* centrosymmetric orthorhombic (Pbcn) HfO2 with Sc dopants on 6.25% and V dopants on 6.25% of the metal sites, stress-free, Hf28Sc2V2O64 SQS supercell, one configuration: r2SCAN+rVV10 effective coordination number of scandium 5.9, average bond length lav of Sc 2.101 Å, effective coordination number of hafnium 5.7, average bond length lav of Hf 2.075 Å, effective coordination number of vanadium 4.9, average bond length lav of V 1.842 Å
* amorphous SiO2 with 4.1 OH/nm², band of the Si-O stretch of OH bonded to Si (the higher in wavenumber of 2 such; one mode per cell) at the reacting site before the step O-H* + O-HfI3* → (O)2HfI2* + HI (earlier: HfI4 binds at O-H and loses I as HI), in-plane cell area of 1.5 nm²: r2SCAN+rVV10 (remark: such values missed their lab check in r2SCAN+rVV10; one small patch, and a learned potential made the glass) harmonic frequency 1046 cm-1, ν̃_harm with H replaced by ²H 1015 cm-1
* aqueous cleavage of the Si-O bond of Si(OSiH3)2(O⁻)-OSiH3 (a cluster model of SiO2 in an alkali) by OH⁻, 3 additional explicit water molecules, 1 M etchant, associative mechanism: ωB97M-V/C-PCM//B3LYP-D4 (remark: this method missed its lab check; continuum solvation is poor at so high a charge) Gibbs free energy barrier at 25 °C (largest rise from the reactants or any preceding minimum) 76.4 kJ/mol, log10 of the Eyring rate constant per bond (s⁻¹) at 25 °C and 1 M etchant -0.6
* bare Cu(100), Si atom (in H8NSi3; bonded to 2 H and N, and to 4 Cu of the surface) of reacted trisilylamine (split into H8NSi3 (on Cu) and H (on Cu)), coverage 0.99 per nm²: r2SCAN on r2SCAN+rVV10 geometries (remark: other products may be lower) atoms-in-molecules (AIM) charge on Si in the ground state 1.80 e, Bader charge of Si with the core hole (hole charge included) 1.01 e, Bader electrons gained by the adsorbate upon core-hole creation (overestimates the charge transfer) 1.04
* a Si dangling bond (backed by two Si and one O) near the interface of HfSiO4 on Si(001), 0.6 Å into the Si from interface 2, the lower (001) face of Si against HfSiO4, total charge 0, reaction: Si-H → H in one of that atom's back bonds: HSE06 + transition-state theory with a kT/h prefactor (remark: one path at one site in one model; this method missed its lab check) base-10 logarithm of the zero-point-corrected forward rate in s⁻¹ at 125 °C -13.2, base-10 logarithm of the zero-point-corrected forward rate in s⁻¹ at 400 °C -2.3
* GaN (P63mc) with Cl on 2.78% of the N sites (1.2×10²¹ cm⁻³), periodic array of neutral dopants, at the undoped r2SCAN lattice, no spin-orbit coupling: LAK on r2SCAN geometries (remark: not checked against measurements) Fermi level relative to the conduction band minimum of the undoped host at the same electron concentration with a jellium background 1.775 eV
* gaseous WCl5(NMe3), name: pentachloro(trimethylamine)tungsten: ωB97M-V//ωB97X-D3(BJ) (remark: not checked against measurements) EA_v 3.08 eV, EA_adiab 3.42 eV
* gaseous Hf(CF3)(NMe2)3, name: tris(dimethylamido)(trifluoromethyl)hafnium: ωB97M-V//ωB97X-D3(BJ) (remark: not checked against measurements) vertical ionization energy 8.41 eV, adiabatic IP (cation undergoes rearrangement) 6.06 eV
* MoF6 on the bare Y2O3(111) surface, bixbyite structure, coverage 0.52 per nm², reacted: split into MoF5 (on O and Y) and F (on Y), 1 Mo-F bond opened: rev-vdW-DF2//r2SCAN+rVV10 (remark: not checked against measurements; other products may be lower) adsorption energy of the reacted state relative to the gas-phase molecule (negative if exothermic) -3.37 eV
* gas-phase silylation Mo(CH2CHCH2)Cp(CO)2 + SiH4 → Mo(SiH3)Cp(CO)2 + CH3CHCH2: ωB97X-D3(BJ) (remark: an atom bridges the metal and another atom in the product) newly formed Mo–Si bond distance in product 1 2.31 Å, Mayer bond order (MBO) of the newly formed Mo–Si bond in the first product 1.09, partial atomic charge (Hirshfeld) on Mo in product 1 0.25 e
* amorphous In-Ga-Zn oxide (In:Ga:Zn = 1:3:2), Zn atom (bonded to 4 O; 2.59 Å from the defect) at interstitial H (charge -1; as H on metal; nearest metals Ga at 1.8 Å, In at 2.1 Å, Ga at 2.5 Å, Zn at 2.6 Å and Ga at 2.6 Å): HSE06 on r2SCAN geometries (remark: such values missed their lab check; a learned potential made the glass; usually not the lowest form at this charge) ⁶⁷Zn quadrupole coupling constant (C_Q) 14.8 MHz
* hafnon (hafnium(IV) silicate), Hf-site Co (Co_Hf), ground-state configuration in each charge state: DFT-HSE06 (remark: the supercell may bias an open shell's anisotropy; not checked against measurements) (-1/-2) charge transition level above the VBM at -1.5% hydrostatic volume change 2.653 eV, (-1/-2) charge transition level above the VBM at +1.5% hydrostatic volume change 2.368 eV, CTL (-1/-2) referenced to the valence band edge, -2% in-plane biaxial strain on (001) 2.806 eV, CTL (-1/-2) referenced to the valence band edge, +2% in-plane biaxial strain on (001) 2.196 eV, ε(-1/-2) − E_VBM for the lowest-energy orientation under [100] uniaxial stress at -1% strain 2.595 eV, ε(-1/-2) − E_VBM for the lowest-energy orientation under [100] uniaxial stress at +1% strain 2.448 eV
* C (Fd-3m), Be on C's site next to a vacancy of C, charge -2, spin 1, about C3v symmetry, nucleus: C with 4 C at 1.51 to 1.55 Å, 1.51 Å from the atom with the most spin, mean of 6 alike: PBEsol on HSE06 geometries carbon-13 contact hyperfine coupling -4.76 MHz, axial component b of the carbon-13 hyperfine tensor (A∥ = a + 2b) 1.00 MHz, site spin magnetisation (Voronoi-cell integration) 0.008 electrons
* amorphous In-Zn mixed oxide with a molar In-to-Zn ratio of 5:1, In atom (bonded to 5 O; 2.69 Å from the defect) at an O vacancy holding two H (charge +2; as one H on metal and a hydroxyl; the missing O was bonded to 2 In and 1 Zn; nearest metals Zn at 1.9 Å, In at 2.3 Å, In at 2.5 Å, Zn at 2.7 Å and In at 3.4 Å): DFT-r2SCAN (remark: such values missed their lab check, which had only other elements; a learned potential made the glass) ¹¹⁵In C_Q 296 MHz, η (EFG) 0.44
* Ru(acac)2(CO)2* → Ru(CH3C(O)CHC(CH2)O)(acac)(CO)2* + H* step on ruthenium (10-15) bearing 5.9 adsorbed Si atoms per nm², 1.69 nm² cell, acac: acetylacetonate: r2SCAN+rVV10//rev-vdW-DF2 (remark: the same calculation in rev-vdW-DF2 missed its lab check on clean surfaces' barriers; the clean surface was searched harder than the layer) ΔETS relative to the clean surface (gas-phase reference for both) 1.94 eV
* InGaZnO4 quenched into the amorphous state at 3 K ps⁻¹, Ga atom (bonded to 5 O; 3.73 Å from the defect) at interstitial H (charge +1; as a hydroxyl; nearest metals In at 2.6 Å, In at 2.6 Å, In at 2.6 Å, Zn at 2.7 Å and Zn at 3.0 Å): HSE06 on r2SCAN geometries (remark: such values missed their lab check; a learned potential made the glass) nuclear quadrupole coupling constant C_Q of ⁷¹Ga -6.6 MHz
* corundum (aluminum(III) oxide), N–Cu defect pair (N_O–Cu_i), charge +1, spin 1/2, about C1 symmetry, nucleus: Al with 5 O at 1.87 to 1.98 Å and 1 N at 1.99 Å, 3.6 Å from the atom with the most spin: DFT-HSE06 ²⁷Al quadrupolar coupling constant -4.67 MHz, quadrupole asymmetry parameter 0.31, site spin magnetisation (Voronoi-cell integration) 0.009 electrons, atomic s spin population ρs (PAW sphere) 0.002 electrons, site-projected net spin of p character (PAW sphere) 0.003 electrons, d-orbital spin population in the atom's PAW sphere 0.002 electrons
* rock-salt magnesium monoxide, Mg-site Sn (Sn_Mg), +1 charge state, total spin 1/2, nearly octahedral (Oh) symmetry: DD-PBE0 on HSE06 geometries (remark: this charge is never the stable one) sum of Mg atomic spin populations 0.06 electrons, sum of O atomic spin populations 0.60 electrons, sum of Sn atomic spin populations 0.34 electrons
* Ti2AlC (P63/mmc), (11-20) facet, MAX-phase structure, 12.2 Å slab, relaxed in the 1×1 cell, cut between atomic planes 1.53 Å apart, with Ti, Al and C outermost on both sides, for the C atom 0.04 Å below the outermost atom: DFT-r2SCAN (remark: may depend on the slab's thickness; r2SCAN probably overstates the clean faces' magnetism) outward displacement from the ideal bulk position -0.07 Å, magnitude of the lateral shift from the unrelaxed bulk position 0.00 Å, q_Bader -1.75 e, minimum C-Ti distance 2.002 Å, atomic magnetic moment 0.02 Bohr magnetons
* the reactant complex of the gas-phase ligand exchange Ti(N(CH3)2)4 + Al(CH3)2Cl → Ti(N(CH3)2)3Cl + Al(N(CH3)2)(CH3)2, singlet: ωB97X-D3(BJ) entropy relative to the separated reactants at 298 K and 1 bar -230.2 J/(mol K), q_Hirshfeld (first reactant fragment) 0.32 e
* In2O3 (amorphous), reaction In-O + H2 → In-H + H-O of one molecule with one In-O bond, a single bond of length 2.13 Å selected for low TS energy, target In bound to 5 O, departing O bound to 4 In at 102°, 112° and 141° from the bond: r2SCAN on r2SCAN+rVV10 geometries (remark: barely checked against measurements; a learned potential made the glass; other bonds change too; probably about 0.2 eV too low, to judge by coupled cluster on molecules; the search is unsure in glasses with a metal; reducing the cations instead may be far more favourable; next to no barrier is left with zero-point energy) ETS − E(lowest state of the molecule beside the bond) 0.02 eV
* Ru2Al3 (I4/mmm), solute Ti atoms, chemical potentials bounded by the elemental phases or spontaneous vacancy formation, competing compounds not considered: PBEsol on r2SCAN geometries (remark: the same calculation in r2SCAN missed its lab check; this route is in doubt) Q (V_Ru mechanism, equilibrium, Ru-rich, from the most stable site) 7.95 eV, equilibrium activation energy Q for diffusion via Al vacancies in the Ru-rich limit, measured from its lowest-energy site 2.94 eV, equilibrium activation energy Q for diffusion via Ru vacancies in the Al-rich limit, measured from its lowest-energy site 3.84 eV, Q (V_Al mechanism, equilibrium, Al-rich, from the most stable site) 4.41 eV
* V2N (P-31m), interstitial B, under 1 bar each of B2H6 and H2, if no compound forms: DFT-r2SCAN (remark: not checked against measurements; the lowest interstitial has a host atom off its site, which may take a high barrier to reach; in the undisturbed crystal it would dissolve less, bind to vacancies more strongly and perhaps move faster; beyond the dilute limit, so only a formal value) base-10 logarithm of the solid solubility of boron at 400 °C in atoms per matrix atom 0.4, base-10 logarithm of the solid solubility of boron at 800 °C in atoms per matrix atom 2.1
* gold dialuminide (Fm-3m), bound S–vacancy pair, with the vacancy on the Au site,, S coordinated by 8 Al: DFT-r2SCAN S vibrational energy ħω (lowest of three modes, frozen host lattice) 12 meV, second-lowest of the three local vibrational mode energies of S (host atoms fixed) 12 meV, vibrational quantum hν of S in a rigid host (stiffest of three modes) 12 meV
* monoclinic HfO2 (P21/c), Nb on Hf's site next to Y on Hf's site, in its lowest form at each charge: DD-r2SCAN (remark: the supercell may bias an open shell's anisotropy; not checked against measurements) sensitivity of the defect formation energy to biaxial tensile strain in the (001) plane, charge state -1, electron chemical potential at the VBM -131 meV/%, strain derivative of the defect formation energy under uniaxial tension along [100], charge state -1, Fermi level at the VBM -81 meV/%
* first transition state in the aqueous cleavage of the Ta-O bond of TaO(OH)2-OTaO(OH)2 (a cluster model of Ta2O5) by oxalic acid, 3 further explicit waters, etchant at 1 mol/L, a path on which the metal first binds the new group; at this point: Ta-O forms: ωB97M-V/SMD//B3LYP-D4 Wiberg bond index (WBI) for the Ta-O bond to the departing group 0.89, central Ta atomic charge (IAO) 2.06 e, IAO-derived partial atomic charge on the O being displaced -0.79 e, Wiberg bond order of the Ta–O bond being formed 0.05
* α-gallium mononitride, In–Mn defect pair (In_Ga–Mn_Ga), charge -1, spin 5/2, about Cs symmetry, nucleus: Ga with 4 N at 1.90 to 1.96 Å, 3.16 Å from the atom with the most spin, mean of 2 alike: DFT-HSE06 (remark: the isotropic part lacks core polarization) ⁶⁹Ga principal hyperfine coupling constant (smallest in magnitude) 6.99 MHz, intermediate-magnitude principal value of the ⁶⁹Ga hyperfine tensor 7.87 MHz, largest-magnitude principal value of the ⁶⁹Ga hyperfine tensor 9.10 MHz
* titanium monoaluminide (P4/mmm), L1₀ structure, [101] tensile loading, all other stress components relaxed: RPBE σ_true at 1% tensile strain 1.77 GPa, σ_true at 2.5% tensile strain 4.02 GPa, σ_true at 5% tensile strain 6.94 GPa, σ_true at 7.5% tensile strain 9.27 GPa, σ_true at 10% tensile strain 10.9 GPa, σ_true at 12.5% tensile strain 12.0 GPa
* nickel monosilicide (Pnma), interstitial H paired with C sitting off-centre in the Ni vacancy, MnP-type structure, 96-site supercell, separation 2.71 Å, 1 shared host neighbour, C with 4 Si and 1 Ni neighbours, H with 3 Ni and 2 Si neighbours: DFT-r2SCAN V_rel(pair) − ΣV_rel(isolated defects) 0.3 Å^3, max. displacement of a matrix atom 0.63 Å, QTAIM atomic charge q(C) -2.53 e, minimum C-Si distance 1.89 Å, off-centre shift of carbon relative to its lattice site 0.93 Å, QTAIM atomic charge q(H) -0.31 e
* CH3N(CH2)CH3 on Al-terminated Ni2Al3(10-11): rev-vdW-DF2 sum of net atomic Bader charges over the adsorbate -0.85 e, Δφ on adsorption at 1.21 nm² per adsorbate -0.63 eV, highest harmonic wavenumber of the adsorbate 3013 cm-1
* N replacing O near the interface between an Al2O3 overlayer and Al0.25Ga0.75N(0001), 0.7 Å from interface 1 into the amorphous Al2O3 layer, Ga-polar Al0.25Ga0.75N(0001) in contact with a-Al2O3, site with 2 Al, 1 Ga nearest neighbours: HISS (remark: one site in one model; the same calculation in HSE06 missed its lab check) (+2/+1) charge transition level above the VBM of Al0.25Ga0.75N 1.02 eV, (+1/0) charge transition level above the VBM of Al0.25Ga0.75N 1.61 eV, (0/-1) charge transition level above the VBM of Al0.25Ga0.75N 3.00 eV
* individual platinum atom adsorbed on the (110) surface of tungsten under an equibiaxial compressive strain of 1.5%: DFT-PBEsol (remark: not checked against measurements) lowest hopping diffusion barrier 0.651 eV